| formula | symmetry | theory | result |
|---|---|---|---|
| CsRbHgCl4 | P2_1/m | r2SCAN+rVV10 | hole mass along the b-axis 0.49 mₑ; mh* (2° from a) 5.5 mₑ; effective mass of holes at 2° to the ab-plane normal 37 mₑ |
| AgInGa4Te8 | C2 | r2SCAN+rVV10 | mh at 4° to the (100) plane normal 0.35 mₑ; hole mass along the b-axis 0.70 mₑ; effective mass of holes at 4° to the c-axis 1.4 mₑ |
| CsTiF4 | P4/nmm | r2SCAN+U | ab-plane hole mass 11 mₑ |
| Li3CaCrN3 | R-3 | DFT (r2SCAN) | ab-plane hole mass 7.2 mₑ |
| Fr4TcO5 | I4 | DFT (r2SCAN) | ab-plane hole mass 7.5 mₑ; m*h,∥c 32 mₑ |
| Fr2ZnS2 | Ibam | r2SCAN+rVV10 | m*h,∥c 1.8 mₑ; a-axis hole effective mass 2.7 mₑ; hole mass along the b-axis 11 mₑ |
| Y3Ag3ZrSe8 | R-3m | r2SCAN+rVV10 | ab-plane hole mass 0.68 mₑ; m*h,∥c 0.46 mₑ |
| MnSnS4 | P2/m | r2SCAN+rVV10 | m*h,∥c 0.40 mₑ; hole mass along the b-axis 2.4 mₑ |
| B6P | R-3m | DFT (r2SCAN) | ab-plane hole mass 1.1 mₑ; m*h,∥c 0.42 mₑ |
| Na3GaBr4 | Cmmm | r2SCAN+rVV10 | a-axis hole effective mass 0.91 mₑ; m*h,∥c 2.9 mₑ; hole mass along the b-axis 4.2 mₑ |
| beta-VO(SO4) | Pnma | r2SCAN+U | hole mass along the b-axis 6.3 mₑ; a-axis hole effective mass 19 mₑ; m*h,∥c 31 mₑ |
| RbTlCaF4 | I4mm | DFT (r2SCAN) | ab-plane hole mass 1.3 mₑ |
| Mg2NiTa2O8 | C2/c | r2SCAN+U | m*h,∥c 1.7 mₑ; hole mass along the b-axis 5.4 mₑ; a-axis hole effective mass 14 mₑ |
| BaAl2O4 | P6_322 | DFT (r2SCAN) | ab-plane hole mass 19 mₑ; m*h,∥c 1.6 mₑ |
| MgFeSnO4 | Imma | r2SCAN+U | m*h,∥c 7.1 mₑ; hole mass along the b-axis 20 mₑ |
| NH4CaBr3 | P2_1 | r2SCAN+rVV10 | mh* (3° from a) 1.6 mₑ; hole mass along the b-axis 2.8 mₑ; effective mass of holes at 3° to the ab-plane normal 5.0 mₑ |
| MnIn2Se3S | P1 | r2SCAN+rVV10 | effective mass of holes at 2° to the c-axis 0.56 mₑ; effective mass of holes at 11° to the ac-plane normal 1.8 mₑ; effective hole mass mh along the reciprocal axis a* 31 mₑ |
| CsIClF | R3m | r2SCAN+rVV10 | ab-plane hole mass 2.7 mₑ; m*h,∥c 1.4 mₑ |
| V3SCl7 | Cm | r2SCAN+U+rVV10 | mh* (4° from a) 4.1 mₑ; hole mass along the b-axis 9.6 mₑ |
| Li8TcO6 | R-3 | DFT (r2SCAN) | ab-plane hole mass 7.3 mₑ; m*h,∥c 4.0 mₑ |
| InF3 | R-3c | DFT (r2SCAN) | ab-plane hole mass 6.2 mₑ; m*h,∥c 5.1 mₑ |
| Ca5PbBr12 | C2/m | r2SCAN+rVV10 | mh* (19° from a) 2.9 mₑ; hole mass along the b-axis 3.2 mₑ; effective mass of holes at 19° to the ab-plane normal 5.7 mₑ |
| CoThF6 | R-3 | r2SCAN+U | ab-plane hole mass 47 mₑ; m*h,∥c 22 mₑ |
| C12H8F3N3O | P-1 | r2SCAN+rVV10 | effective mass of holes in a direction inclined at 6° to [011] 1.8 mₑ; mh at 7° to the (100) plane normal 1.9 mₑ |
| Mn2Nb3VO12 | Pc | r2SCAN+U | m*h,∥c 9.3 mₑ; hole mass along the b-axis 29 mₑ; a-axis hole effective mass 34 mₑ |
| CaMg2MoN4 | Pmn2_1 | DFT (r2SCAN) | a-axis hole effective mass 3.1 mₑ; hole mass along the b-axis 3.1 mₑ; m*h,∥c 5.8 mₑ |
| Tl3TbAs2O6 | P-3m1 | DFT (r2SCAN) | ab-plane hole mass 1.9 mₑ; m*h,∥c 0.62 mₑ |
| Na2SrMnV2O8 | P2_1/c | r2SCAN+U | m*h,∥c 2.4 mₑ; hole mass along the b-axis 7.8 mₑ |
| RbSb2S4 | P-1 | r2SCAN+rVV10 | mh* (22° from a) 0.80 mₑ; effective mass of holes in a direction inclined at 19° to [011] 0.99 mₑ; effective mass of holes in a direction inclined at 7° to [1−11] 2.9 mₑ |
| LiTlPbF6 | P312 | DFT (r2SCAN) | ab-plane hole mass 1.6 mₑ; m*h,∥c 1.1 mₑ |
| Ca2ZnAsP | Cmc2_1 | DFT (r2SCAN) | a-axis hole effective mass 0.25 mₑ; hole mass along the b-axis 0.75 mₑ; m*h,∥c 1.1 mₑ |
| Sb2TeSe2 | R-3m | r2SCAN+rVV10 | ab-plane hole mass 0.29 mₑ; m*h,∥c 0.62 mₑ |